Calculated properties

r2SCAN + transition-state theory run on interstitial H in amorphous In-Ga-Zn-O with an In:Ga:Zn atomic ratio of 1:4:1, 174-atom sample no. 3 (remark: a learned potential made the glass; not checked against measurements) finished: proton diffusivity relative to that of the deuteron at 100 °C = 1.8, proton diffusivity relative to that of the deuteron at 200 °C = 1.6, proton diffusivity relative to that of the deuteron at 300 °C = 1.5, proton diffusivity relative to that of the deuteron at 400 °C = 1.5